Simulation summary

When fragmentation of vapor-phase BH3(PH3) on electron capture into a structurally rearranged BH2(PH3)⁻ ion and a neutral hydrogen atom is calculated with r2SCAN-D4//ωB97X-D3(BJ) (remark: not checked against measurements), the 0 K thermochemical threshold energy is 1.02 eV.
We ran ωB97M-V//ωB97X-D3(BJ) on the dissociative attachment process e + BClI → Cl + BI⁻ in the gas phase (remark: not checked against measurements) and found that its 0 K thermochemical threshold energy is 3.13 eV.
When the gas-phase dissociative ionization e⁻ + GeH2(vinyl) → GeH2⁺ (as loosely held pieces) + C2H3 + 2 e⁻ is calculated with B2GP-PLYP-D3(BJ)//ωB97X-D3(BJ) (remark: not checked against measurements), the 0 K thermochemical threshold energy is 11.36 eV.
When the gas-phase dissociative ionization e⁻ + AlH(CF3) → Al(CF3) + H⁺ + 2 e⁻ is calculated with B2GP-PLYP-D3(BJ)//ωB97X-D3(BJ) (remark: not checked against measurements), the 0 K thermochemical threshold energy is 15.41 eV.
We ran ωB97M-V//ωB97X-D3(BJ) on the gas-phase dissociative ionization e⁻ + InMe2(NH2) → InMe(NH2)⁺ + CH3 + 2 e⁻ (remark: not checked against measurements) and found that its 0 K thermochemical threshold energy is 8.98 eV.
When the gas-phase dissociative electron attachment e⁻ + MgH(tBu) → Mg(tBu) + H⁻ is calculated with PBE0-D3(BJ)//ωB97X-D3(BJ) (remark: not checked against measurements), the 0 K thermochemical threshold energy is 2.06 eV.
We ran ωB97M-V//ωB97X-D3(BJ) on the gas-phase dissociative ionization e⁻ + nBu → C2H5⁺ + C2H4 + 2 e⁻ (parent molecule: butyl radical) (remark: not checked against measurements) and found that its 0 K thermochemical threshold energy is 8.93 eV.
We ran r2SCAN-D4//ωB97X-D3(BJ) on the gas-phase ion-pair formation e⁻ + MoO(OMe) → MoO⁻ + OCH3⁺ (rearranged) + e⁻ (remark: not checked against measurements; a ground state's spin is unsure) and found that its 0 K thermochemical threshold energy is 10.92 eV.
We ran ωB97M-V//ωB97X-D3(BJ) on the gas-phase ion-pair formation e⁻ + Ir(iPr-amd)(CO) → Ir(CO)⁻ + iPr-amd⁺ (rearranged) + e⁻ (iPr-amd: N,N'-diisopropylacetamidinato) (remark: not checked against measurements) and found that its 0 K thermochemical threshold energy is 8.22 eV.
When the electron-induced ionization and fragmentation of an isolated Cu(O2CH) molecule into atomic copper and a rearranged O2CH⁺ ion (2 outgoing electrons) is calculated with ωB97M-V//ωB97X-D3(BJ) (remark: not checked against measurements), the 0 K thermochemical threshold energy is 11.13 eV.
We ran PBE0-D3(BJ)//ωB97X-D3(BJ) on the gas-phase dissociative ionization e⁻ + EtCOMe → CH3CO⁺ + C2H5 + 2 e⁻ (parent molecule: 2-butanone) and found that its 0 K thermochemical threshold energy is 10.48 eV.
We ran CCSD(T)//ωB97X-D3(BJ) on the dissociative attachment process e + WO2I → O + WOI⁻ in the gas phase (remark: not checked against measurements; some of this molecule's thresholds have a large triples correction; a ground state's spin is unsure) and found that its 0 K thermochemical threshold energy is 5.18 eV.
When the gas-phase dissociative electron attachment e⁻ + c-C3F6O → C3F5O (SMILES FC(F)(F)[C]1OC1(F)F) + F⁻ (parent molecule: hexafluoropropylene oxide) is calculated with B2GP-PLYP-D3(BJ)//ωB97X-D3(BJ) (remark: not checked against measurements), the 0 K thermochemical threshold energy is 1.59 eV.
When the gas-phase dissociative ionization e⁻ + GaMe(NiPr2) → GaMe⁺ + NiPr2 + 2 e⁻ is calculated with r2SCAN-D4//ωB97X-D3(BJ) (remark: not checked against measurements), the 0 K thermochemical threshold energy is 9.22 eV.
When the gas-phase dissociative ionization e⁻ + ZrCl2(NMe2)2 → ZrCl(NMe2)2 + Cl⁺ + 2 e⁻ is calculated with B2GP-PLYP-D3(BJ)//ωB97X-D3(BJ) (remark: not checked against measurements), the 0 K thermochemical threshold energy is 18.16 eV.
When the reaction ICN(g) + e⁻ → I⁺(g) + CN⁻(g) + e⁻ (parent molecule: cyanogen iodide) is calculated with ωB97M-V//ωB97X-D3(BJ) (remark: not checked against measurements), the 0 K thermochemical threshold energy is 9.62 eV.
We ran B2GP-PLYP-D3(BJ)//ωB97X-D3(BJ) on the gas-phase dissociative electron attachment e⁻ + Ni(CO)(N2) → Ni(N2)⁻ (as loosely held pieces) + CO (remark: not checked against measurements; the double hybrid and the other functionals disagree) and found that its 0 K thermochemical threshold energy is 3.08 eV.
When the gas-phase ion-pair formation e⁻ + W(SiMe3)F5 → WF5⁻ + SiMe3⁺ + e⁻ is calculated with PBE0-D3(BJ)//ωB97X-D3(BJ) (remark: not checked against measurements), the 0 K thermochemical threshold energy is 5.89 eV.
When the polar dissociation of an isolated CF3CHFCF3 molecule by electron impact to isomerized CF3CHCF3⁺ and F⁻ (parent molecule: 1,1,1,2,3,3,3-heptafluoropropane) is calculated with ωB97M-V//ωB97X-D3(BJ) (remark: not checked against measurements), the 0 K thermochemical threshold energy is 10.59 eV.
When the gas-phase dissociative ionization e⁻ + IrF(CO)2 → Ir(CO)2⁺ + F + 2 e⁻ is calculated with ωB97M-V//ωB97X-D3(BJ) (remark: not checked against measurements; a ground state's spin is unsure), the 0 K thermochemical threshold energy is 13.02 eV.
We ran CCSD(T)//ωB97X-D3(BJ) on the electron-attachment-induced cleavage of vapor-phase CCl2I into neutral CCl2 and the atomic iodine anion (remark: not checked against measurements) and found that its 0 K thermochemical threshold energy is -1.41 eV.
When the gas-phase dissociative ionization e⁻ + GaMePh → GaPh + CH3⁺ + 2 e⁻ is calculated with r2SCAN-D4//ωB97X-D3(BJ) (remark: not checked against measurements), the 0 K thermochemical threshold energy is 11.58 eV.
We ran ωB97M-V//ωB97X-D3(BJ) on InBr2⁺ formation from gas-phase InFBr2 (e⁻ + InFBr2 → InBr2⁺ + F + 2e⁻) (remark: not checked against measurements) and found that its 0 K thermochemical threshold energy is 12.27 eV.
When the gas-phase dissociative electron attachment e⁻ + GeCl2(NMe3) → GeCl(NMe3) + Cl⁻ is calculated with r2SCAN-D4//ωB97X-D3(BJ) (remark: not checked against measurements), the 0 K thermochemical threshold energy is 0.60 eV.
When the electron-attachment-induced cleavage of vapor-phase C2H5F into neutral CH3CHF and the atomic hydrogen anion (parent molecule: fluoroethane) is calculated with r2SCAN-D4//ωB97X-D3(BJ) (remark: not checked against measurements), the 0 K thermochemical threshold energy is 3.27 eV.
When the gas-phase dissociative electron attachment e⁻ + Al(acac)3 → Al(acac)2⁻ + acac (acac: acetylacetonato) is calculated with r2SCAN-D4//ωB97X-D3(BJ) (remark: not checked against measurements; a ground state's spin is unsure), the 0 K thermochemical threshold energy is 3.21 eV.
We ran ωB97M-V//ωB97X-D3(BJ) on the gas-phase DEA channel FeCl(CO)2 + e⁻ → FeCl(CO)⁻ + CO (remark: not checked against measurements; a ground state's spin is unsure; spin-contaminated) and found that its 0 K thermochemical threshold energy is -0.66 eV.
We ran ωB97M-V//ωB97X-D3(BJ) on the gas-phase ion-pair formation e⁻ + RhF(OH) → RhF⁺ + OH⁻ + e⁻ (remark: not checked against measurements) and found that its 0 K thermochemical threshold energy is 10.76 eV.
When the gas-phase dissociative ionization e⁻ + Ga(vinyl) → Ga⁺ + C2H3 + 2 e⁻ is calculated with PBE0-D3(BJ)//ωB97X-D3(BJ) (remark: not checked against measurements), the 0 K thermochemical threshold energy is 8.99 eV.
We ran B2GP-PLYP-D3(BJ)//ωB97X-D3(BJ) on the gas-phase ion-pair formation e⁻ + B(NMe3) → B⁻ + NMe3⁺ + e⁻ (remark: not checked against measurements) and found that its 0 K thermochemical threshold energy is 8.39 eV.
We ran r2SCAN-D4//ωB97X-D3(BJ) on the gas-phase dissociative ionization e⁻ + HfCl3(acac) → HfCl3 + acac⁺ (rearranged) + 2 e⁻ (acac: acetylacetonato) (remark: not checked against measurements) and found that its 0 K thermochemical threshold energy is 13.92 eV.
When the gas-phase ion-pair formation e⁻ + CoHCl2 → CoHCl⁺ (rearranged) + Cl⁻ + e⁻ is calculated with B2GP-PLYP-D3(BJ)//ωB97X-D3(BJ) (remark: not checked against measurements; spin-contaminated), the 0 K thermochemical threshold energy is 7.16 eV.